First-principles data

Co2HfSi (space group Cmcm) / r2SCAN / dE_g/dP: -12.2 meV/GPa / theoretical ∂Eg/∂(ln V): 2.13 eV / theoretical dE_g^dir/d ln V: 2.20 eV / logarithmic derivative of the magnetic moment with respect to volume: 1.73 / bulk modulus B: 175 GPa